Computed values

Formula & Space group & Theory & Bulk modulus B [GPa] \\
\hline
Mn$_3$AlB & Pm$\bar{3}$m & r2SCAN meta-GGA & 97 \\